First-principles data

Cu₄GeSiO₈ (I4̄, tetragonal)
functional: PBE
ΔHf: -1.10 eV per atom

ZrTa2Mo3C6 (P2/m)
functional: PET-MAD-S 1.6 (machine-learned potential)
remark: without LO-TO splitting
maximum zone-center phonon frequency (no LO-TO splitting): 677 cm^-1

MnCl₃, atomically thin sheet
functional: LDA+U
ionization energy: 7.08 eV

tausonite (SrTiO₃), on the lattice of CaTiO3
functional: PBEsol
Voigt-Reuss-Hill Poisson ratio ν_VRH: 0.252
longitudinal sound velocity vl (polycrystalline): 8.581 km s⁻¹
isotropic aggregate VS: 4.942 km s⁻¹
ΘD (elastic): 726.8 K
lab value: SrTiO3 (perovskite, Pm-3m): longitudinal speed of sound 8.03 km/s (isotropic aggregate value); unstrained SrTiO3 (Pm-3m): Poisson's ratio 0.23, Debye temperature 490 K; unstrained SrTiO3 (perovskite, cubic, Pm-3m): transverse speed of sound 4.778 km/s (298 K, Hill average of single-crystal constants, ultrasonic pulse)